Q: What does r²SCAN+rVV10 give for a single aluminum adatom on gold (111) subjected to 3% in-plane biaxial compression?
A: The closest Au separation at the diffusion saddle point (lowest-barrier hop) is 2.44 Å, the vertical distance above the clean surface's outermost atom at the saddle of the minimum-barrier hop is 1.81 Å, the Bader charge at the transition state for the most favourable hop is 1.23 e and the abs(μ<sub>spin</sub>) on the adatom (Hirshfeld, easiest-hop saddle) is 0.00 Bohr magnetons.